formula & space group & theory & remark & result \\
\hline
monoclinic Au$_{11}$SrGe & C2/m & DFT (r2SCAN) & - & unscreened Drude ħω_p 4.68 eV; smallest principal Drude plasma energy ħω_p 4.34 eV; plasmonic quality factor −ε$_{1}$/ε$_{2}$ at 633 nm 0.82; solar-weighted absorptance of an optically thick sample 31 %; visible light transmittance of a 10 nm film 34 %; hyperbolic spectral bandwidth Δ(ħω) 0.00 eV \\
Rb3KNp2Se6 & C2/m & r2SCAN+rVV10 & - & m*$_{DOS}$ (electrons) 17 m_e; N$_{C}$ (300 K) 1.8e+21 cm⁻³; CB1–CB2 separation within the CBM spin channel 0.07 eV; effective hole mass 5.5 m_e; hole DOS effective mass 5.3 m_e; 300 K effective density of valence-band states N$_{V}$ 3.1e+20 cm⁻³ \\
monoclinic In$_{4}$HgTe$_{2}$Se & P2/m & r2SCAN+rVV10 & metallic, and in good metals electrons carry most of the heat & bulk/shear modulus ratio 2.98; longitudinal sound velocity v$_{L}$ 2.97 km s⁻¹; shear wave velocity 1.43 km s⁻¹; mean sound speed 1.61 km s⁻¹; Debye temperature (Θ$_{D}$) 158 K; amorphous limit of the lattice thermal conductivity 0.36 W/m-K \\
monoclinic C$_{6}$H$_{4}$Br$_{2}$ClN & P2$_{1}$/c & r2SCAN+rVV10 & - & ΔE(VB1–VB2) 0.00 eV \\
MnPd2Ag & I4/mmm & DFT (r2SCAN) & - & average volume per atom 15.5 Å^3/atom \\
monoclinic ZnAgCsCl$_{5}$ & C2/c & r2SCAN+rVV10 & - & distance to the convex hull 59 meV/atom; atomization energy per atom 2.88 eV atom⁻¹; mass per unit volume 3.49 g cm⁻³ \\
monoclinic NiN$_{6}$H$_{18}$I$_{6}$ & C2/c & r2SCAN+U+rVV10 & - & average volume per atom 15.4 Å^3/atom \\
rhombohedral HfBi$_{2}$CaO$_{6}$ & R3 & r2SCAN shifted to the HSE06 gap with spin–orbit coupling & - & long-wavelength refractive index 2.26; electronic dielectric constant 5.11; refractive index at a wavelength of 589 nm 2.36; Δn (long-wavelength limit) 0.056; 589 nm birefringence 0.075; Abbe's number 16 \\
tetragonal ScFeBa$_{2}$AsO$_{3}$ & P4/nmm & DFT (r2SCAN) & - & Sc–O nearest-neighbor distance 1.97 Å; Fe–As nearest-neighbor distance 2.47 Å; Ba–O nearest-neighbor distance 2.65 Å \\
ScRh6Al5 & Cmmm & DFT (r2SCAN) & - & elastic tensor component C$_{11}$ 341 GPa; elastic tensor component C$_{12}$ 122 GPa; elastic tensor component C$_{13}$ 143 GPa; elastic tensor component C$_{22}$ 345 GPa; elastic tensor component C$_{23}$ 140 GPa; elastic tensor component C$_{33}$ 319 GPa \\
C14 Ru$_{2}$Yb & - & DFT (r2SCAN) & - & number of electrons in occupied 5d states per Yb atom 2.0; DOS-weighted average of E − E$_{F}$ over occupied Yb 5d states -2.45 eV; number of electrons in occupied 4f states per Yb atom 13.5; DOS-weighted average of E − E$_{F}$ over occupied Yb 4f states -0.87 eV; number of electrons in occupied 4d states per Ru atom 7.2; DOS-weighted average of E − E$_{F}$ over occupied Ru 4d states -2.54 eV \\
tetragonal ZnIrTi$_{4}$ & P4/mmm & DFT (r2SCAN) & - & L* 81; CIE 1976 a* coordinate 0.00; b* coordinate in CIELAB colour space 4; metric chroma C*$_{ab}$ 4 \\
triclinic AlAg$_{2}$TeSe$_{4}$ & P1 & r2SCAN+rVV10 & - & EFG V$_{zz}$ (Al) 0.55 ×10²¹ V/m²; quadrupole asymmetry parameter for aluminum 0.99; abs(C$_{Q}$) for Al 1.96 MHz; max. NQR freq. (Al) 0.519 MHz; EFG V$_{zz}$ (Te) -68.5 ×10²¹ V/m²; quadrupole asymmetry parameter for tellurium 0.19 \\
monoclinic Np$_{2}$ScBa$_{3}$O$_{9}$ & Cm & r2SCAN+U & - & magnetization M 0.00 μ_B/atom \\
triclinic C$_{15}$H$_{13}$ClO$_{4}$ & P-1 & r2SCAN+rVV10 & - & average electron effective mass 5.40 m_e \\
hexagonal Au$_{6}$Y$_{2}$Si$_{3}$ & P-62m & DFT (r2SCAN) & - & Fermi-level density of states 0.35 per eV per atom \\
monoclinic OsCuTlO$_{5}$ & C2/c & hybrid DFT (HSE06) & - & calculated energy gap including spin-orbit interaction 0.00 eV \\
Ca3Co2Si4O14 & C2/c & r2SCAN+U shifted to the HSE06 gap & - & absorption threshold for vertical transitions at α = 1 μm⁻¹ 2.87 eV; calculated optical absorption onset relative to E$_{g}$ 0.01 eV; absorption threshold for vertical transitions at α = 10 μm⁻¹ 3.04 eV; direct-transition absorption coefficient α(589 nm) 0.00 per μm; ideal solar cell efficiency η (thickness L = 0.5 μm, direct absorption) 6.0 % \\
tetragonal Al$_{4}$Zn$_{3}$AuCa$_{2}$ & P-4m2 & DFT (r2SCAN) & - & number of electrons in occupied 5d states per Au atom 9.6; DOS-weighted average of E − E$_{F}$ over occupied Au 5d states -5.43 eV; number of electrons in occupied 3d states per Zn atom 9.9; DOS-weighted average of E − E$_{F}$ over occupied Zn 3d states -7.63 eV; number of electrons in occupied 3p states per Al atom 3.0; DOS-weighted average of E − E$_{F}$ over occupied Al 3p states -2.77 eV \\
monoclinic ZnBiF$_{5}$ & P2$_{1}$/c & r2SCAN with spin–orbit coupling & - & VB spin splitting 0.00 meV; valence-band spin-splitting strength α$_{v}$ 0.00 eV Å; SOC-induced conduction-band spin splitting 0.00 meV; conduction band spin splitting parameter α$_{c}$ 0.00 eV Å \\
orthorhombic Sn$_{2}$GaMnS$_{5}$ & Cmc2$_{1}$ & r2SCAN+rVV10 & - & compression modulus 27 GPa \\
BaMg2AuIn & I4mm & DFT (r2SCAN) & - & L* 83; CIE 1976 a* coordinate 1; b* coordinate in CIELAB colour space -2; metric chroma C*$_{ab}$ 2 \\
orthorhombic CuRh$_{2}$Ti$_{3}$ & Cmmm & DFT (r2SCAN) & - & elastic tensor component C$_{11}$ 254 GPa; elastic tensor component C$_{12}$ 126 GPa; elastic tensor component C$_{13}$ 172 GPa; elastic tensor component C$_{22}$ 270 GPa; elastic tensor component C$_{23}$ 160 GPa; elastic tensor component C$_{33}$ 225 GPa \\
triclinic C$_{13}$H$_{28}$N$_{2}$O$_{13}$ & P1 & r2SCAN+rVV10 & - & H–O nearest-neighbor distance 0.98 Å; H–N nearest-neighbor distance 1.01 Å; C–H nearest-neighbor distance 1.09 Å; C–O nearest-neighbor distance 1.25 Å \\